DFT results

Task: estimate the r2SCAN+U result for AgCu6VMo5O24 (P1).
Answer: bulk modulus 68 GPa

Task: estimate the DD-r2SCANH result for orthorhombic BeSiN2 (Pna2_1).
Answer: excess of the least direct gap over the band gap by DD-r2SCANH 0.17 eV

Task: estimate the r2SCAN+U result for garnet-type Mn3Fe2Ge3O12.
Answer: calculated band gap 2.31 eV

Task: estimate the r2SCAN+rVV10 result for Y2SnTe (P4/mmm).
Answer: free path beyond which half of the heat is carried at 300 K by the Boltzmann equation in r2SCAN 45.8 nm and share of the heat-carrying phonons' scattering that is by four-phonon collisions at 300 K by the Boltzmann equation in r2SCAN 13.0 %

Task: estimate the Boltzmann equation in r2SCAN+U result for GaVO4 (Cmcm) (temperature: 300).
Answer: mean lattice thermal conductivity in r2SCAN+U at 300 K 12.68 W/(m K), lattice thermal conductivity in its worst direction at 300 K by the Boltzmann equation in r2SCAN+U 11.05 W/(m K), ratio of the best direction's lattice thermal conductivity to the worst's at 300 K by the Boltzmann equation in r2SCAN+U 1.37, mean width of the phonons, as a share of their frequency, at 300 K by the Boltzmann equation in r2SCAN+U 1.65 % and share of the lattice thermal conductivity that is tunnelling between modes at 300 K by the Boltzmann equation in r2SCAN+U 2.75 %

Q: What does DFT (r2SCAN) give for Y2CuTe (Cmcm)?
A: The net moment is 0.00 μB per atom.

Q: What does hybrid DFT (HSE06) give for CaCN2 (R-3m)?
A: The calculated band gap is 4.77 eV.

Q: What does r2SCAN0 give for ZnAl10O16 (R3m)?
A: The static permittivity is 8.1.

Task: estimate the DFT (r2SCAN) result for ZrNb2C3 (Immm).
Answer: spread of the superconducting gap over the Fermi surface in r2SCAN, with any correction for spin-orbit coupling 31 %, London penetration depth without defects in r2SCAN, with any correction for spin-orbit coupling 43 nm, coherence length without defects in r2SCAN, with any correction for spin-orbit coupling 62 nm, product of λ and the phonons' mean square energy in r2SCAN, with any correction for spin-orbit coupling 1253 meV², logarithmic mean energy of the phonons that couple in r2SCAN, with any correction for spin-orbit coupling 28.1 meV and depairing current density without defects 89.3 MA/cm²

Q: What does r2SCAN+rVV10 give for α-MoSi2 (I4/mmm)?
A: The net moment is 0.00 μB per atom.

Q: What does HSE06+D3 give for BiSbSe3 (Pnma)?
A: The calculated band gap is 1.18 eV.

Q: What does DFT (r2SCAN) give for the (101) surface of YAlC (Cmcm)?
A: The surface energy is 0.97 J/m².